Formula	Space group	Theory	N(E$_{F}$) with SOC [per eV per atom]
PtSc$_{6}$Se$_{3}$S$_{2}$	C2/m	r2SCAN	0.47